Formula & Space group & Case & experiment & Method & Energy of formation [eV/atom] \\
\hline
InPt$_{2}$Se$_{3}$ & P$\bar{3}$m1 & - & - & r²SCAN+rVV10 & -0.51 \\
GeO$_{6}$Zn$_{4}$ & P3 & - & - & r²SCAN & -1.66 \\
AsGe$_{2}$Ni$_{10}$O$_{16}$ & R$\bar{3}$m & - & - & r²SCAN & -1.31 \\
GeTe & P213 & - & GeTe (R3m): formation enthalpy -33.5 kJ/mol & r²SCAN+rVV10 & -0.02 \\
Bi2SiTe4 & R-3m & - & - & HSE06+D3 & -0.11 \\
OsBeGe & P4/nmm & - & - & r²SCAN & -0.08 \\
PF3 & P63mc & - & - & HSE06+D3 & -2.42 \\
Ti2GeO6 & Pbcn & - & - & r²SCAN & -2.80 \\
scheelite LuNbO$_{4}$ & I4$_{1}$/a & - & - & r²SCAN & -3.42 \\
CaCu$_{6}$O$_{8}$ & Fm$\bar{3}$m & - & - & r²SCAN & -1.03 \\
Nb3Pb4BiTe2 & P4/mmm & - & - & r²SCAN+rVV10 & -0.16 \\
OP$_{2}$ & Cmce & - & - & rev-vdW-DF2 & -0.48 \\
Na4Li3Se & P4/nmm & - & - & r²SCAN & -0.47 \\
OV & Pmmn & - & OV (face-centred cubic, Fm-3m): formation enthalpy -431.8 kJ/mol (298 K) & r²SCAN+U & -2.12 \\
Ca$_{2}$GaIn$_{2}$O$_{8}$Sc & P2$_{1}$/m & - & - & HSE06 & -2.46 \\
FePtSb$_{6}$ & Pn$\bar{3}$ & - & - & r²SCAN & -0.21 \\
Fe$_{4}$Pd$_{3}$Pt & P4/mmm & - & - & r²SCAN & -0.18 \\
HfNb$_{3}$Ti$_{2}$ & C2/m & - & - & PBEsol & 0.05 \\
GaLiMg & P4/nmm & - & - & r²SCAN & -0.15 \\
Al$_{2}$O$_{7}$Si$_{2}$ & Pmn2$_{1}$ & - & Al2O7Si2 (phase not stated): formation enthalpy -767.5 kcal/mol (298 K) & HSE06 & -2.96 \\
LuOSi$_{3}$ & P$\bar{3}$m1 & - & - & r²SCAN+rVV10 & -1.41 \\
Al$_{2}$GaZn$_{2}$ & I4/mmm & - & - & vdW-DF-cx & 0.03 \\
Hf$_{4}$Nb$_{2}$O$_{13}$ & Ima2 & no spin & - & r²SCAN & -3.45 \\
N$_{2}$Ta$_{3}$ & P6$_{3}$/mmc & - & - & r²SCAN+rVV10 & -1.08 \\